HSEsol+SOC run on RbLi2InCl6 (11-20) surface [R-3, rhombohedral], 6.4 Å thick film finished: calculated min. direct gap = 4.699 eV
r2SCAN+D3(BJ)-ATM run on Ag3AsS4 (100) surface [I-42m, tetragonal], 14.1 Å thick film finished: surface formation energy = 0.49 J m-2